| Compound | Symmetry | System | Functional | Remark | Result |
|---|---|---|---|---|---|
| CrTi₂ZrN₄ | R3m | point defect O_{N} (next to 3 Cr and 3 Ti), 1 in every 16 substituted | DFT-HSE06 | doubtful: it includes the strain energy of another functional's geometry | energy of substitution -1.45 eV |
| full-Heusler Sr₂AuBi | - | (110) slab, 11.1 Å slab | r2SCAN+SOC | doubtful: it includes the strain energy of another functional's geometry | E_surf 0.53 J m-2 |